Calculated properties

r²SCAN+D4 predicts that a neutral oxygen vacancy defect in infinite-layer BaCuO2 (32-atom host supercell, chemical potentials taken from the elemental phases) has a formation enthalpy of 2.27 eV.

PBEsol predicts that the (001) surface of MnCoGe [Pnma] (3.5 Å film) has a surface energy of 2.26 J m⁻².

LDA gives tetragonal lanthanum nickel silicide (LaNi2Si2) [P4/nmm] a density of states within about 0.4 eV of the Fermi energy of 0.639 states/eV per atom.

PBEsol gives the (010) surface of LiSnBr3 [P21/m] (6.5 Å film) an ionisation energy of 5.78 eV.

PBEsol predicts that a (001) thin film of Sc3Ir2Ga4 intermetallic (ca. 14 Å thick, in the ordered crystal's own setting) has an E_vac − EF of 4.19 eV.

MS0 predicts that a two-dimensional crystal of monoclinic ZrSnSSe3 [Pm] (thickness 1 layer) (remark: doubtful) has an electron affinity χ of 5.15 eV.

r2SCAN predicts that In substituting for Sb in Sc3Hf2Sb3 [P63/mcm] (1 in 12) has a cell length a of 8.458 Å, a c of 5.807 Å, a doped-site bond distance d_avg, averaged over the 11 nearest neighbours of 3.087 Å and a volume change per atom of 0.104 %.

mBEEF gives the (100) face of tetragonal Rb2MgCl2I2 [I4/mmm] (10.2 Å slab) (remark: doubtful: it includes the strain energy of another functional's geometry) a surface energy of 0.19 J m⁻².

HSE06 predicts that tetragonal NaZnHgGaO4 [I-4] has a volume per atom of 13.8 Å³ per atom.

PBEsol predicts that Nb6WZn [I4/mmm] has a density of states within about 0.4 eV of the Fermi energy of 0.983 states/eV per atom.

r2SCAN gives a neutral zirconium antisite on the copper site in hexagonal zirconium copper antimonide (Zr5CuSb3) [P63/mcm] (periodic cell with 36 atoms) an average nearest-neighbor outward relaxation at the defect site of 0.149 Å and a largest displacement magnitude among host-lattice atoms of 0.205 Å.

r2SCAN predicts that a neutral titanium vacancy defect (6-fold site) in monoclinic barium titanium aluminum oxide (BaTi2AlO6) [Cm] (periodic cell with 30 atoms) (remark: doubtful: the cell, or its vacuum, may be too small for this result) has an average nearest-neighbor outward relaxation at the defect site of 0.279 Å.

LDA gives Mn substituting for Ge (site 5 of 7) in Ge7C5 [Cm] (1 in 21) a density of states within about 0.4 eV of the Fermi energy of 0.200 states/eV per atom, a degree of spin polarisation around EF of -2.96 %, a net spin magnetization integrated over the cell of 3.425 Bohr magnetons and a maximum site-projected spin moment of 3.434 Bohr magnetons.

PBEsol predicts that boron substituting for carbon in tetragonal Zr4CN3 [P4/mmm] (1 out of 4) has a substitution energy E_sub of 0.86 eV.

HSE06 predicts that a neutral sulfur vacancy defect in triclinic K2PbSSe [P-1] (periodic cell with 30 atoms) has a largest displacement magnitude among host-lattice atoms of 0.794 Å.

PBEsol gives the (110) face of cubic YZrZn2 intermetallic [Fm-3m] (4.8 Å slab) a surface energy of 1.25 J m⁻².

r2SCAN gives tetragonal scandium hafnium bismuth arsenide (Sc4Hf4BiAs3) [I4mm] a density of states within about 0.4 eV of the Fermi energy of 0.714 states/eV per atom and a mixing energy relative to ScHfBi and ScHfAs in the P4/nmm structure of 33.50 meV atom⁻¹.

r2SCAN predicts that a (001) thin film of CoNi2 intermetallic (thickness ≈ 10 Å, Si substituted for the outermost Ni) (remark: doubtful) has an E_vac − EF of 4.64 eV.

PBEsol predicts that silver substituting for indium in thortveitite-type In2Ge2O7 (1 out of 6) has a substitution energy E_sub of 5.11 eV.

HSE12s predicts that trigonal ordered Sn0.25Si0.75O2 [P3m1] has a theoretical bandgap of 5.56 eV.

PBEsol gives the (110) face of tetragonal Mo2RuCu intermetallic [P4mm] (4.5 Å slab) (remark: doubtful) a density of states within about 0.2 eV of the Fermi energy of 0.856 states/eV per atom.

evGW0@PBEsol predicts that monoclinic Cd5ZnS5Te [Cm] has a theoretical largest energy gap near the Fermi level of 1.144 eV and a theoretical E_gap (HOMO-LUMO) of 1.144 eV.

LDA gives the (010) face of orthorhombic IrNi5Zn6 intermetallic [Cmmm] (6.1 Å slab) an E_vac − EF of 4.52 eV.

r2SCAN gives rhombohedral barium titanium oxide (Ba3Ti4O9) [R-3m] a density of states within about 0.4 eV of the Fermi energy of 0.327 states/eV per atom, a degree of spin polarisation around EF of 60.40 % and a maximum site-projected spin moment of 0.710 Bohr magnetons.

PBEsol gives a neutral aluminum vacancy defect (site 2 of 10) in trigonal CoAl5 intermetallic [P3m1] (cobalt-rich, 48 atoms/cell) a formation enthalpy of 1.81 eV.

GW (G0W0 from r²SCAN) gives a two-dimensional crystal of rhombohedral ordered MoSe1.75S0.25 [R3m] (2L) a theoretical bandgap of 1.88 eV.

PBEsol predicts that indium substituting for titanium in vacancy-ordered double perovskite Rb2TiBr6 (1 out of 4) (remark: doubtful) has a net spin magnetization integrated over the cell of 0.483 Bohr magnetons and a maximum site-projected spin moment of 0.037 Bohr magnetons.

HSE06+D3 predicts that a two-dimensional crystal of orthorhombic HRhS2 [Pmn21] (2L) has a theoretical minimum direct band gap of 1.750 eV.

HSEsol predicts that orthorhombic Ti5NbZn6 intermetallic [Immm] has a theoretical bandgap of 0.00 eV.

PBEsol gives nickel substituting for lithium (next to 4 Li and 4 Si) in cubic lithium magnesium silicide (Li2MgSi) [F-43m] (1 out of 32) a theoretical E_gap (HOMO-LUMO) of 0.000 eV.

HSE06+D3 gives a sheet of Sn3Ge2S2Se8 [Cm] (1 layer) (remark: doubtful) an ionisation energy of 6.43 eV.

PET-OMat-S (machine-learned potential) predicts that a neutral S vacancy in W2SSeTe2 [P3m1] (24-atom cell, from the pure elements) (remark: doubtful: it includes the strain energy of another functional's geometry) has a formation enthalpy of 3.53 eV.